LAK on r2SCAN geometries gives a Ga atom (bonded to 4 O; 3.85 Å from the defect) at interstitial H (charge -1; as H on metal; nearest metals In at 1.9 Å, In at 2.1 Å, Zn at 2.7 Å, Zn at 2.9 Å and In at 3.1 Å) in In-Ga-Zn oxide (amorphous, 5:1:6 metal atomic ratio) (remark: such values missed their lab check; a learned potential made the glass; usually not the lowest form at this charge) a ⁷¹Ga quadrupolar coupling constant C_Q of 12.0 MHz.
LAK on r2SCAN geometries gives a Ga atom (bonded to 4 O; 3.66 Å from the defect) at an O vacancy (charge 0; the missing O was bonded to 2 Ga; nearest metals Ga at 1.6 Å, Ga at 1.7 Å, Ga at 2.6 Å, In at 3.3 Å and In at 3.5 Å) in indium gallium oxide (amorphous, 1 In per 2 Ga) (remark: such values missed their lab check; a learned potential made the glass; the sign means little, as η is near 1) a ⁷¹Ga quadrupolar coupling constant C_Q of 13.4 MHz.
r2SCAN meta-GGA gives a Ga atom (bonded to 5 O; 3.92 Å from the defect) at an O vacancy (charge 0; the missing O was bonded to 2 Ga and 1 Zn; nearest metals Ga at 1.6 Å, Ga at 1.7 Å, Zn at 2.7 Å, Ga at 3.4 Å and Zn at 3.5 Å) in amorphous In-Ga-Zn oxide (In:Ga:Zn = 2:3:1) (remark: such values missed their lab check; a learned potential made the glass) a ⁷¹Ga quadrupolar coupling constant C_Q of -9.3 MHz and an electric-field-gradient (EFG) asymmetry η of 0.44.
HSE06 on r2SCAN geometries gives a Ga atom (bonded to 5 O at 1.86 to 2.04 Å) in In-Ga-Zn oxide (amorphous, 3:2:1 metal atomic ratio) (quenched sample no. 7, free of defects) (remark: such values missed their lab check; a learned potential made the glass) a ⁷¹Ga quadrupolar coupling constant C_Q of 12.2 MHz.
r2SCAN meta-GGA gives a Ga atom (bonded to 4 O at 1.81 to 1.85 Å) in indium gallium oxide (amorphous, 3 In per 1 Ga) (quenched sample no. 5, free of defects) (remark: such values missed their lab check; a learned potential made the glass; the sign means little, as η is near 1) a ⁷¹Ga quadrupolar coupling constant C_Q of -12.9 MHz and an electric-field-gradient (EFG) asymmetry η of 0.94.
HSE06 on r2SCAN geometries gives a Ga atom (bonded to 5 O; to 4 O without the defect; 2.39 Å from the defect) at interstitial H (charge -1; as a hydroxyl; nearest metals Ga at 2.4 Å, Ga at 2.5 Å, Ga at 2.8 Å, Ga at 3.0 Å and Ga at 3.0 Å) in amorphous-phase Ga₂O₃ (remark: such values missed their lab check; a learned potential made the glass; metals trap two of the electrons; includes a lasting rearrangement of the glass) a ⁷¹Ga quadrupolar coupling constant C_Q of 18.1 MHz.
r2SCAN meta-GGA gives a Ga atom (bonded to 5 O; 3.61 Å from the defect) at interstitial H (charge -1; as H on metal; nearest metals Ga at 1.5 Å, Ga at 2.6 Å, Ga at 2.6 Å, In at 2.9 Å and Zn at 3.2 Å) in In-Ga-Zn oxide (amorphous, 1:4:1 metal atomic ratio) (remark: such values missed their lab check; a learned potential made the glass; usually not the lowest form at this charge; includes a lasting rearrangement of the glass) a ⁷¹Ga quadrupolar coupling constant C_Q of 15.6 MHz and an electric-field-gradient (EFG) asymmetry η of 0.89.
r2SCAN meta-GGA gives a Ga atom (bonded to 4 O at 1.82 to 1.91 Å) (the higher in coupling of 2 such) in gallium zinc oxide (amorphous, 5 Ga per 1 Zn) (quenched sample no. 3, free of defects) (remark: such values missed their lab check; a learned potential made the glass) a ⁷¹Ga quadrupolar coupling constant C_Q of 18.8 MHz and an electric-field-gradient (EFG) asymmetry η of 0.37.
HSE06 on r2SCAN geometries gives a Ga atom (bonded to 4 O; 3.84 Å from the defect) at interstitial H (charge +1; as a hydroxyl; nearest metals Ga at 2.3 Å, Ga at 2.3 Å, Zn at 2.4 Å, Ga at 2.7 Å and Zn at 3.0 Å) in gallium zinc oxide (amorphous, 1 Ga per 1 Zn) (remark: such values missed their lab check; a learned potential made the glass; includes a lasting rearrangement of the glass) a ⁷¹Ga quadrupolar coupling constant C_Q of 12.5 MHz.
r2SCAN meta-GGA gives a Ga atom (bonded to 4 O; to 5 O without the defect; 2.49 Å from the defect) at an O vacancy holding two H (charge +2; as one H on metal and a hydroxyl; the missing O was bonded to 3 Ga; nearest metals Ga at 1.8 Å, Ga at 2.1 Å, Ga at 2.1 Å, Ga at 3.1 Å and Ga at 3.6 Å) in indium gallium oxide (amorphous, 1 In per 5 Ga) (remark: such values missed their lab check; a learned potential made the glass) a ⁷¹Ga quadrupolar coupling constant C_Q of 23.1 MHz and an electric-field-gradient (EFG) asymmetry η of 0.58.
HSE06 on r2SCAN geometries gives a Ga atom (bonded to 5 O at 1.85 to 2.03 Å) in amorphous In-Ga oxide (In:Ga = 2:1) (defect-free, quenched sample 6) (remark: such values missed their lab check; a learned potential made the glass) a ⁷¹Ga quadrupolar coupling constant C_Q of 10.3 MHz.
HSE06 on r2SCAN geometries predicts that a Ga atom (bonded to 4 O; to 5 O without the defect; 1.76 Å from the defect) at an O vacancy (charge 0; the missing O was bonded to 2 Ga and 1 Zn; nearest metals Ga at 1.4 Å, Zn at 1.7 Å, Ga at 1.8 Å, Zn at 3.3 Å and Ga at 3.5 Å) in amorphous Ga-Zn oxide (Ga:Zn = 2:1) (remark: such values missed their lab check; a learned potential made the glass) has a ⁷¹Ga quadrupolar coupling constant C_Q of -9.3 MHz.
r2SCAN meta-GGA predicts that a Ga atom (bonded to 5 O at 1.87 to 2.09 Å) in In-Ga-Zn oxide (amorphous, 3:1:1 metal atomic ratio) (quenched sample no. 7, free of defects) (remark: such values missed their lab check; a learned potential made the glass) has a ⁷¹Ga quadrupolar coupling constant C_Q of -26.9 MHz and an electric-field-gradient (EFG) asymmetry η of 0.51.
HSE06 on r2SCAN geometries predicts that a Ga atom (bonded to 4 O at 1.81 to 1.88 Å) in amorphous In-Ga-Zn oxide (In:Ga:Zn = 2:1:2) (defect-free, quenched sample 5) (remark: such values missed their lab check; a learned potential made the glass) has a ⁷¹Ga quadrupolar coupling constant C_Q of -15.3 MHz.
r2SCAN meta-GGA gives a Ga atom (bonded to 4 O; 3.81 Å from the defect) at an O vacancy with one H 3.5 Å away (charge -1; as H on metal; the missing O was bonded to 3 In and 1 Ga; the metals nearest to the vacant site are In at 1.6 Å, In at 1.8 Å, In at 2.2 Å, Zn at 3.5 Å and Ga at 3.6 Å) in amorphous InGaZnO4 (remark: such values missed their lab check; a learned potential made the glass; metals trap two of the electrons, and in HSE06 such forms are almost never as stable as charge +1; the sign means little, as η is near 1) a ⁷¹Ga quadrupolar coupling constant C_Q of -14.9 MHz and an electric-field-gradient (EFG) asymmetry η of 0.90.
r2SCAN meta-GGA predicts that a Ga atom (bonded to 4 O; 3.67 Å from the defect) at an O vacancy holding one H (charge -1; as H on metal; the missing O was bonded to 2 In and 1 Ga; nearest metals Ga at 1.9 Å, In at 2.3 Å, In at 2.5 Å, In at 3.6 Å and Ga at 3.7 Å) in amorphous In-Ga oxide (In:Ga = 1:1) (remark: such values missed their lab check; a learned potential made the glass; it may ionize in a larger cell; metals trap two of the electrons, and in HSE06 such forms are almost never as stable as charge +1) has a ⁷¹Ga quadrupolar coupling constant C_Q of 18.0 MHz and an electric-field-gradient (EFG) asymmetry η of 0.74.